First-principles data

crystal, case, method, remark, lower limit of log10 of the uptake rate on W(110) over that on SiO2 (150 °C), upper limit of log10 of the uptake rate on W(110) over that on SiO2 (150 °C)
bare W(110) vs. a-SiO2 (4.1 OH/nm²), "initial uptake of bis(cyclopentadienyl)dimethylhafnium after the inhibitor trimethoxy(propyl)silane (100 Pa; a full layer wherever it stays), precursor supplied at 10 Pa", transition-state theory on rev-vdW-DF2//r2SCAN+rVV10 (no better than guessing on published processes), "this method missed its lab check on sticking probabilities; first steps on ideal surfaces, not a film's selectivity; one patch of a glass that a learned potential made; the limits are for a further step that takes 1 s or no time; the slab has a lower form; this approach missed its lab check on selectivity", -19.7, -17.0